| Crystal | Symmetry | Case | Functional | Remark | Work function φ [eV] |
|---|---|---|---|---|---|
| VCuAl | - | (001) slab, around 8 angstroms thick, outermost copper swapped out for gold | HSE06 hybrid DFT | - | 4.97 |
| W3Ag2 | C2/m | (110) facet, 8.4-Å-thick slab | DFT (PBEsol) | - | 5.04 |
| V3W3Cr2 | - | (010) slab, film thickness ca. 8 Å, Miller indices {110} referred to the underlying tetragonal lattice | HSE12s | - | 4.92 |
| Ti2NbGe6 | - | (001) slab, ~14 Å slab cut parallel to {0001} of the hexagonal parent structure, with Hf occupying the outermost Ti sites | HISS | - | 3.74 |
| Fe2PtPdNi2 | P4/mmm | (101) surface, 10.2 Å film | DFT (PBEsol) | - | 4.68 |
| CoPtNi3 | I4mm | (110) surface, 7.3 Å film | r2SCAN meta-GGA | - | 4.96 |
| Zr2MoGe2 | P4/mbm | (100) surface, 6.8 Å film | r2SCAN meta-GGA | - | 3.95 |
| TaRu3Ge2 | P4/mmm | (101) facet, 11.4-Å-thick slab | DFT-LDA | - | 4.84 |
| Co4Pt3Ni | Immm | (010) facet, 3.7-Å-thick slab | HSE06 hybrid DFT | doubtful | 4.81 |
| V4ZnC2S | P-6m2 | (11-20) facet, 4.5-Å-thick slab | N12 | - | 4.24 |
| LaIrSn3 | I4mm | (100) facet, 9.5-Å-thick slab | r²SCAN+SOC | - | 4.14 |
| FeIr4Zn | - | (110) slab, around 8 angstroms thick, outermost iron swapped out for cobalt | DFT-LDA | - | 5.23 |
| double perovskite MgSm2IrO6 | - | (010) facet, 8.4-Å-thick slab | DFT (PBEsol) | - | 4.75 |
| MoCo2Ni | I-4m2 | (100) facet, 3.5-Å-thick slab | r2SCAN meta-GGA | - | 4.56 |
| Ti3Nb3Ge2Si | P-62m | (10-10) facet, 11.8-Å-thick slab | r2SCAN meta-GGA | - | 4.05 |
| Sr2ZnAl3 | Cm | (010) facet, 9.4-Å-thick slab | DFT (PBEsol) | - | 3.43 |